DFT results

hexagonal Rh3 Sb1 in No. 194 by MS-B86bl → formation energy -0.26 eV/atom
AsP3Te6 in Pm by HSE06+D3(BJ) → formation energy 0.13 eV/atom
rhombohedral Bi2 Ge1 Se1 Te3 in No. 160 by DFT-LDA → formation energy -0.20 eV/atom
tetragonal ordered WNbSi3.5Ge0.5 in No. 107 by DFT (r2SCAN) → formation energy -0.33 eV/atom
tetragonal Ag1 As1 Mg1 in No. 129 by DFT (PBEsol) → formation energy -0.30 eV/atom
RbCuSe in P63/mmc by hybrid DFT (HSE06) → formation energy -0.81 eV/atom
tetragonal Ge1 Mg1 Na2 Te4 in No. 121 by DFT-LDA (remark: doubtful: it includes the strain energy of another functional's geometry) → formation energy -0.56 eV/atom
rhombohedral Ba1 In2 P2 in No. 166 by DFT-LDA → formation energy -0.62 eV/atom
orthorhombic Ag1 O2 Sb1 in No. 62 by DFT (PBEsol) → formation energy -0.81 eV/atom
orthorhombic ordered In0.5Ga0.5P0.75Sb0.25 in No. 35 by r2SCAN+rVV10 (remark: doubtful: it includes the strain energy of another functional's geometry) → formation energy -0.29 eV/atom
tetragonal Al1 Na1 S4 Zn2 in No. 121 by DFT-LDA (remark: doubtful: it includes the strain energy of another functional's geometry) → formation energy -1.04 eV/atom
tetragonal Sb2 Si2 Ta1 V1 in No. 99 by hybrid DFT (HSE06) → formation energy -0.39 eV/atom
RbKAu2SeS in Amm2 by DFT (r2SCAN) → formation energy -0.87 eV/atom
inverse perovskite Sr3SnO by hybrid DFT (HSE06) → formation energy -1.57 eV/atom
orthorhombic Ag1 Al4 La2 Pt5 in No. 65 by DFT (r2SCAN) → formation energy -1.03 eV/atom
tetragonal Br1 Fr2 I4 P1 in No. 107 by PET-MAD-S 1.6 (machine-learned potential) → formation energy -1.13 eV/atom
orthorhombic Ag2 Se2 Sn1 Te1 in No. 36 by DFT (PBEsol) → formation energy -0.14 eV/atom
GaAl2BP4 in Amm2 by DFT-LDA → formation energy -0.36 eV/atom
hexagonal La1 N4 Sc3 in No. 187 by DFT (r2SCAN) → formation energy -1.77 eV/atom
trigonal Li1 Mg1 Na1 Se2 in No. 156 by DFT (PBEsol) → formation energy -1.21 eV/atom
rhombohedral B1 Te1 Zr2 in No. 166 by hybrid DFT (HSE06) → formation energy -0.91 eV/atom
rhombohedral Se1 Te2 Ti3 in No. 155 by r2SCAN+SOC → formation energy -0.85 eV/atom
Ga5P4Sb in Cm by vdW-DF2 (remark: doubtful: it includes the strain energy of another functional's geometry) → formation energy -0.25 eV/atom
K2MgCdSb2 in P-4m2 by DFT (PBEsol) → formation energy -0.49 eV/atom
Pb4Te2Br3Cl in Cm by DFT-LDA (remark: doubtful: it includes the strain energy of another functional's geometry) → formation energy -0.81 eV/atom
orthorhombic Cd2 Pb1 S2 Te1 in No. 44 by DFT (PBEsol) (remark: doubtful: it relaxed to a cell whose proportions differ from the given one's by over 8%) → formation energy -0.45 eV/atom
tetragonal Ge1 La1 N1 Pd1 in No. 129 by AM05 (remark: doubtful: it includes the strain energy of another functional's geometry) → formation energy -1.00 eV/atom
tetragonal Ba1 Cu1 Zn3 in No. 107 by DFT (PBEsol) → formation energy -0.10 eV/atom
ZrZnSb2 in Amm2 by SCAN (remark: doubtful: it includes the strain energy of another functional's geometry) → formation energy -0.41 eV/atom
trigonal Al1 Bi1 Ga1 P1 in No. 156 by DFT-LDA (remark: doubtful: it includes the strain energy of another functional's geometry) → formation energy -0.12 eV/atom
orthorhombic Mo1 N1 Ti1 in No. 74 by DFT (PBEsol) → formation energy -0.96 eV/atom
rhombohedral Ba2 Cl1 Sb1 in No. 166 by DFT-LDA → formation energy -1.71 eV/atom